{"compound": "Co5SiB2", "space_group": "I4/mcm", "method": "r²SCAN", "cobalt 3d occupation number per atom": 7.8, "band center ε_3d − EF of occupied Co states [eV]": -2.65, "silicon 3p occupation number per atom": 3.1, "band center ε_3p − EF of occupied Si states [eV]": -4.91, "boron 2p occupation number per atom": 2.7, "band center ε_2p − EF of occupied B states [eV]": -5.27}
{"compound": "C18H10Br2N2O4", "space_group": "P2_1/c", "method": "r²SCAN+rVV10", "carbon 2p occupation number per atom": 2.6, "mean energy of the filled carbon 2p states measured from the valence band edge [eV]": -5.41, "hydrogen 1s occupation number per atom": 0.6, "mean energy of the filled hydrogen 1s states measured from the valence band edge [eV]": -6.30, "oxygen 2p occupation number per atom": 4.6, "mean energy of the filled oxygen 2p states measured from the valence band edge [eV]": -4.38}
{"compound": "CdNa2Se2", "space_group": "P3m1", "method": "r²SCAN+rVV10", "cadmium 4d occupation number per atom": 10, "mean energy of the filled cadmium 4d states measured from the valence band edge [eV]": -7.97, "selenium 4p occupation number per atom": 5.2, "mean energy of the filled selenium 4p states measured from the valence band edge [eV]": -1.39}
{"compound": "CrGdO6Se", "space_group": "P-31c", "method": "r²SCAN+U", "gadolinium 5d occupation number per atom": 1.1, "mean energy of the filled gadolinium 5d states measured from the valence band edge [eV]": -4.05, "gadolinium 4f occupation number per atom": 7.1, "mean energy of the filled gadolinium 4f states measured from the valence band edge [eV]": -3.46, "chromium 3d occupation number per atom": 4.1, "mean energy of the filled chromium 3d states measured from the valence band edge [eV]": -2.00}
{"compound": "Pt5RuZr2", "space_group": "Pbam", "method": "r²SCAN", "zirconium 4d occupation number per atom": 2.9, "band center ε_4d − EF of occupied Zr states [eV]": -3.49, "ruthenium 4d occupation number per atom": 7.4, "band center ε_4d − EF of occupied Ru states [eV]": -2.18, "platinum 5d occupation number per atom": 8.9, "band center ε_5d − EF of occupied Pt states [eV]": -3.75}
{"compound": "K2B12F12·2H2O", "space_group": "P21/c", "method": "r²SCAN", "potassium 3p occupation number per atom": 6.0, "mean energy of the filled potassium 3p states measured from the valence band edge [eV]": -11.74, "hydrogen 1s occupation number per atom": 0.3, "mean energy of the filled hydrogen 1s states measured from the valence band edge [eV]": -7.20, "boron 2p occupation number per atom": 1.8, "mean energy of the filled boron 2p states measured from the valence band edge [eV]": -4.76}
{"compound": "BiISe", "space_group": "Pnma", "method": "r²SCAN+rVV10", "bismuth 6s occupation number per atom": 1.9, "mean energy of the filled bismuth 6s states measured from the valence band edge [eV]": -10.06, "bismuth 6p occupation number per atom": 2.3, "selenium 4p occupation number per atom": 4.4, "mean energy of the filled selenium 4p states measured from the valence band edge [eV]": -1.98, "iodine 5p occupation number per atom": 5.3}
{"compound": "AsBa2HgP", "space_group": "Cmc2_1", "method": "r²SCAN+rVV10", "arsenic 4p occupation number per atom": 4.8, "mean energy of the filled arsenic 4p states measured from the valence band edge [eV]": -1.32, "phosphorus 3p occupation number per atom": 4.7, "mean energy of the filled phosphorus 3p states measured from the valence band edge [eV]": -1.77}
{"compound": "PdHfTe2", "space_group": "P21/c", "method": "r²SCAN+rVV10", "tellurium 5p occupation number per atom": 4.3, "mean energy of the filled tellurium 5p states measured from the valence band edge [eV]": -2.98}
{"compound": "Hf4GaC3", "space_group": "P63/mmc", "method": "r²SCAN", "hafnium 5d occupation number per atom": 2.8, "gallium 4s occupation number per atom": 1.2, "band center ε_4s − EF of occupied Ga states [eV]": -5.93, "gallium 4p occupation number per atom": 2.2, "band center ε_4p − EF of occupied Ga states [eV]": -2.16, "carbon 2p occupation number per atom": 3.3}
{"compound": "HPSrZn", "space_group": "P4/nmm", "method": "r²SCAN", "zinc 3d occupation number per atom": 10, "mean energy of the filled zinc 3d states measured from the valence band edge [eV]": -7.19, "phosphorus 3p occupation number per atom": 4.8, "mean energy of the filled phosphorus 3p states measured from the valence band edge [eV]": -2.40, "hydrogen 1s occupation number per atom": 1.6, "mean energy of the filled hydrogen 1s states measured from the valence band edge [eV]": -2.45}
{"compound": "GaO6SrTe", "space_group": "P-31c", "method": "r²SCAN", "gallium 4s occupation number per atom": 0.5, "band center ε_4s − EF of occupied Ga states [eV]": -5.41, "gallium 4p occupation number per atom": 0.7, "band center ε_4p − EF of occupied Ga states [eV]": -3.36, "tellurium 5s occupation number per atom": 0.7, "band center ε_5s − EF of occupied Te states [eV]": -8.77}
{"compound": "AuCe3S6", "space_group": "Cmc2_1", "method": "r²SCAN", "cerium 5d occupation number per atom": 2.0, "cerium 4f occupation number per atom": 1.1, "mean energy of the filled cerium 4f states measured from the valence band edge [eV]": -1.03, "gold 5d occupation number per atom": 9.5, "mean energy of the filled gold 5d states measured from the valence band edge [eV]": -3.47, "sulfur 3p occupation number per atom": 4.5}
{"compound": "Al4MnRh5", "space_group": "P4/mmm", "method": "r²SCAN", "manganese 3d occupation number per atom": 5.5, "band center ε_3d − EF of occupied Mn states [eV]": -2.73, "rhodium 4d occupation number per atom": 8.5, "band center ε_4d − EF of occupied Rh states [eV]": -3.17, "aluminum 3p occupation number per atom": 2.1, "band center ε_3p − EF of occupied Al states [eV]": -4.51}
{"compound": "Ba2InSe4", "space_group": "P-1", "method": "r²SCAN+rVV10", "barium 5p occupation number per atom": 6.0, "mean energy of the filled barium 5p states measured from the valence band edge [eV]": -12.49, "indium 5s occupation number per atom": 1.0, "mean energy of the filled indium 5s states measured from the valence band edge [eV]": -6.04, "indium 5p occupation number per atom": 1.7, "selenium 4p occupation number per atom": 4.9}
{"compound": "Yb2Zn3Ge3", "space_group": "C2/m", "method": "r²SCAN", "ytterbium 5d occupation number per atom": 2.1, "band center ε_5d − EF of occupied Yb states [eV]": -4.04, "ytterbium 4f occupation number per atom": 13.7, "band center ε_4f − EF of occupied Yb states [eV]": -0.29, "zinc 3d occupation number per atom": 9.9, "band center ε_3d − EF of occupied Zn states [eV]": -7.72}
{"compound": "Al3Fe", "space_group": "P4_2/mnm", "method": "r²SCAN", "iron 3d occupation number per atom": 7.2, "mean energy of the filled iron 3d states measured from the valence band edge [eV]": -1.62, "aluminum 3p occupation number per atom": 2.1, "mean energy of the filled aluminum 3p states measured from the valence band edge [eV]": -3.66}
{"compound": "Fe2GaNb", "space_group": "P4/mmm", "method": "r²SCAN", "gallium 4p occupation number per atom": 2.6, "band center ε_4p − EF of occupied Ga states [eV]": -3.52}
{"compound": "CsMn2O18P6", "space_group": "P-1", "method": "r²SCAN+U", "oxygen 2p occupation number per atom": 4.8, "mean energy of the filled oxygen 2p states measured from the valence band edge [eV]": -4.57}
{"compound": "AgZn2Al3", "space_group": "Cmc21", "method": "r²SCAN", "silver 4d occupation number per atom": 9.8, "band center ε_4d − EF of occupied Ag states [eV]": -5.79, "zinc 3d occupation number per atom": 9.9, "band center ε_3d − EF of occupied Zn states [eV]": -8.18, "aluminum 3p occupation number per atom": 2.5, "band center ε_3p − EF of occupied Al states [eV]": -3.80}
{"compound": "F5SrV", "space_group": "P2_1/c", "method": "r²SCAN+U", "vanadium 3d occupation number per atom": 2.9, "mean energy of the filled vanadium 3d states measured from the valence band edge [eV]": -2.37, "fluorine 2p occupation number per atom": 5.7, "mean energy of the filled fluorine 2p states measured from the valence band edge [eV]": -4.70}
{"compound": "PrSeTe2", "space_group": "Cmcm", "method": "r²SCAN+rVV10", "praseodymium 5d occupation number per atom": 1.9, "tellurium 5s occupation number per atom": 1.9, "band center ε_5s − EF of occupied Te states [eV]": -11.44, "tellurium 5p occupation number per atom": 4.1, "band center ε_5p − EF of occupied Te states [eV]": -3.16, "selenium 4p occupation number per atom": 4.7}
{"compound": "smirnite (Bi2O5Te)", "method": "r²SCAN+rVV10", "bismuth 6s occupation number per atom": 1.8, "mean energy of the filled bismuth 6s states measured from the valence band edge [eV]": -7.88, "bismuth 6p occupation number per atom": 1.3, "mean energy of the filled bismuth 6p states measured from the valence band edge [eV]": -3.55, "tellurium 5s occupation number per atom": 1.3, "mean energy of the filled tellurium 5s states measured from the valence band edge [eV]": -8.47}
{"compound": "Cs4Fe2S5", "space_group": "P-1", "method": "r²SCAN+rVV10", "cesium 5p occupation number per atom": 6.0, "mean energy of the filled cesium 5p states measured from the valence band edge [eV]": -8.28, "iron 3d occupation number per atom": 6.2, "mean energy of the filled iron 3d states measured from the valence band edge [eV]": -3.67, "sulfur 3p occupation number per atom": 5.1, "mean energy of the filled sulfur 3p states measured from the valence band edge [eV]": -2.00}
{"compound": "Ca5Cd3", "space_group": "P4/mmm", "method": "r²SCAN", "cadmium 4d occupation number per atom": 10, "band center ε_4d − EF of occupied Cd states [eV]": -8.91}
{"compound": "Ge2PrRu2", "space_group": "I4/mmm", "method": "r²SCAN", "praseodymium 5d occupation number per atom": 2.0, "band center ε_5d − EF of occupied Pr states [eV]": -2.54, "ruthenium 4d occupation number per atom": 7.5, "band center ε_4d − EF of occupied Ru states [eV]": -2.19, "germanium 4s occupation number per atom": 1.3, "band center ε_4s − EF of occupied Ge states [eV]": -9.18}
{"compound": "Au6InGa2", "space_group": "C2/c", "method": "r²SCAN", "gold 5d occupation number per atom": 9.7, "band center ε_5d − EF of occupied Au states [eV]": -4.74, "indium 5s occupation number per atom": 1.3, "band center ε_5s − EF of occupied In states [eV]": -5.67, "indium 5p occupation number per atom": 2.1, "band center ε_5p − EF of occupied In states [eV]": -4.06}
{"compound": "C21H21ClO3Sn", "space_group": "R3", "method": "r²SCAN+rVV10", "tin 5s occupation number per atom": 1.1, "mean energy of the filled tin 5s states measured from the valence band edge [eV]": -7.28, "tin 5p occupation number per atom": 1.5, "mean energy of the filled tin 5p states measured from the valence band edge [eV]": -2.74, "hydrogen 1s occupation number per atom": 0.7, "mean energy of the filled hydrogen 1s states measured from the valence band edge [eV]": -5.26}
{"compound": "δ-TiU2", "method": "r²SCAN", "uranium 6d occupation number per atom": 2.9, "band center ε_6d − EF of occupied U states [eV]": -2.18, "uranium 5f occupation number per atom": 3.1, "band center ε_5f − EF of occupied U states [eV]": -0.99, "titanium 3d occupation number per atom": 2.6, "band center ε_3d − EF of occupied Ti states [eV]": -1.28}
{"compound": "CsSrSbCl6", "space_group": "P312", "method": "r²SCAN+rVV10", "cesium 5p occupation number per atom": 6.0, "mean energy of the filled cesium 5p states measured from the valence band edge [eV]": -6.68, "antimony 5s occupation number per atom": 2.0, "mean energy of the filled antimony 5s states measured from the valence band edge [eV]": -6.82, "antimony 5p occupation number per atom": 1.9, "chlorine 3p occupation number per atom": 5.6}
{"compound": "Cl6K2SnSr", "space_group": "R3", "method": "r²SCAN+rVV10", "potassium 3p occupation number per atom": 6.0, "mean energy of the filled potassium 3p states measured from the valence band edge [eV]": -12.34, "tin 5s occupation number per atom": 1.9, "mean energy of the filled tin 5s states measured from the valence band edge [eV]": -4.26, "tin 5p occupation number per atom": 1.3, "chlorine 3p occupation number per atom": 5.7}
{"compound": "Pd5SrY4", "space_group": "P4/mmm", "method": "r²SCAN", "yttrium 4d occupation number per atom": 2.0, "band center ε_4d − EF of occupied Y states [eV]": -2.47, "palladium 4d occupation number per atom": 9.3, "band center ε_4d − EF of occupied Pd states [eV]": -3.31}